DFT results

At the MVS level, the (11-20) surface of hexagonal Ir3Zn in P-6m2, hexagonal (t_film = 4.1 Å) shows a work function of 4.2 eV.

At the OFR2 level, a slab model of the (100) surface of YPdBC (~9 Å thick, indexed on the ordered crystal's axes, outermost Pd replaced by Rh) shows a work function of 3.8 eV.

At the mBEEF level, the (100) surface of tetragonal TaRh2Al in I4/mmm, tetragonal (t_film = 4.0 Å) shows a work function of 4.7 eV.

According to r2SCAN, the (10-10) surface of hexagonal CeAgPb in P63mc, hexagonal (t_film = 4.2 Å) has a work function of 4.2 eV.

According to PBEsol, the (100) surface of orthorhombic Hf2TiIrO8 in Cmm2, orthorhombic (t_film = 10.0 Å) (remark: doubtful) has a work function of 6.2 eV.

At the r2SCAN-L level, the (100) surface of tetragonal HfVGa in P4/nmm, tetragonal (t_film = 9.2 Å) shows a work function of 3.9 eV.

According to r2SCAN, the (010) surface of orthorhombic Ca2LaIr in Pnma, orthorhombic (t_film = 9.6 Å) has a work function of 2.6 eV.

At the PBEsol level, the (10-10) surface of trigonal MgZrSb2 in P-3m1, trigonal (t_film = 3.5 Å) shows a work function of 4.4 eV.

At the PBEsol level, the (100) surface of orthorhombic HfSbTe in Immm, orthorhombic (t_film = 5.8 Å) (remark: doubtful) shows a work function of 4.0 eV.

At the r2SCAN level, the (100) surface of tetragonal SrMgGaGe2 in I-4m2, tetragonal (t_film = 8.6 Å) shows a work function of 3.5 eV.

According to PBEsol, the (11-20) surface of hexagonal Mn4AlSnC2 in P-6m2, hexagonal (t_film = 7.3 Å) (remark: not the ground state) has a work function of 4.3 eV.

According to v2-sregTM, a (101) film of RuIrCu (about 10 Å thick) has a work function of 4.8 eV.

According to HSE06, the (11-20) surface of RuNi in P3m1 (7.9 Å film) has a work function of 4.5 eV.

At the LDA level, the (110) surface of tetragonal Mg2NiAg in P4/mmm, tetragonal (t_film = 15.2 Å) shows a work function of 4.1 eV.

At the vdW-DF-cx level, the (11-20) surface of Ni2AgCuAl6 in P3m1 (8.2 Å film) shows a work function of 4.7 eV.

At the PBEsol level, the (110) surface of orthorhombic Ti2Ni3Si4 in Cmce, orthorhombic (t_film = 7.0 Å) shows a work function of 4.6 eV.